C₇H₈ClCuN₃O₂ (P-1, triclinic)
functional: HSE06
largest sphere-integrated Cu moment magnitude: 0.71 Bohr magnetons

Cs₃NaTc₂O₈ (C2/m, monoclinic)
functional: r²SCAN
Weiss constant θ: -0.57 K

YScAgAu (F-43m, cubic)
functional: r²SCAN
mean Bader charge on yttrium atoms: 1.70 e
mean Bader charge on scandium atoms: 1.57 e
mean Bader charge on silver atoms: -1.29 e
mean Bader charge on gold atoms: -1.98 e

Sn₃SeS₃ (Cmcm, orthorhombic)
functional: r²SCAN+rVV10
unscreened Drude plasma frequency ħω_p: 3.25 eV
minimum Drude plasma frequency over polarization directions: 2.45 eV
lowest bulk plasmon energy: 16.79 eV
solar-weighted absorptance of an optically thick sample: 58 %
visible transmittance T_vis at a film thickness of 10 nm: 32 %
width of the photon-energy range with hyperbolic dispersion: 0.00 eV